DFT results

According to PBEsol (partly with r2SCAN force constants) + T-matrix and Boltzmann transport, chromium at a substitutional site in germanium (Ge) (1×10^20 uncharged defects per cm³, each with 2 unpaired electrons) (remark: the same calculation in r2SCAN missed its lab check; leaves out scattering by the defect's spin or reorientation; from a small supercell, whose images affect the defect strongly; the host's gap nearly or wholly closes in this functional; sensitive to a small gap between the defect's levels) has a decrease in the lattice contribution to the thermal conductivity at room temperature of 40 % and a defect contribution to the thermal resistivity at room temperature of 13 m K/kW. At the PBEsol (partly with r2SCAN force constants) + T-matrix and Boltzmann transport level, phosphorus replacing zinc in zinc telluride (ZnTe) (q = +1, defect density 1×10²⁰ cm⁻³, without phonon-carrier scattering) (remark: the same calculation in r2SCAN missed its lab check on dopants that give free carriers; the defect's scattering is probably a little low; from a small supercell, whose images affect the defect strongly) shows a decrease in the lattice contribution to the thermal conductivity at room temperature of 65 % and a defect contribution to the thermal resistivity at room temperature of 86 m K/kW.